Q: What does r2SCAN give for NaOsCa2O6 (space group Fm-3m)?
A: The volume per atom is 12 Å3/atom.

Task: estimate the PBE result for Ti₆Co₃Al₇ (space group #25) (10 GPa).
Answer: volume per atom 14 Å3/atom